DFT results

Calculations on a Ga atom (neighbours O at 1.84, 1.85 and 1.86 Å; H at 1.59 Å; nearest metal Zn at 2.88 Å; 1.59 Å from the defect) at an O vacancy holding one H (charge -1; as H on metal; the missing O was bonded to 1 In and 2 Ga; nearest metals Ga at 1.6 Å, Ga at 1.8 Å, In at 2.3 Å, Zn at 3.2 Å and Zn at 3.2 Å) in low-density a-InGaZnO4 model with ρ = 4.75 g·cm⁻³ with LAK ΔSCF on r2SCAN geometries (remark: not checked against measurements; a learned potential made the glass; metals trap two of the electrons, and in HSE06 such forms are almost never as stable as charge +1; without the cell's charged background, about 0.2 eV higher per unit of positive charge) yield a Ga 2p core-level shift (CLS) from the mean Ga binding energy in the pristine film of -0.28 eV.